First-principles data

hcp copper, +2.4% (11-20) biaxial strain by ADP (force field) -> lowest zone-center optical phonon frequency (negative if imaginary) 93.85 1/cm